Computed values

We ran vdW-DF-cx on BaSrZr2O6 (space group No. 44) and found that its formation energy is -3.6 eV per atom.
We ran r2SCAN on gallium tantalate (space group No. 30) and found that its formation energy is -2.7 eV per atom.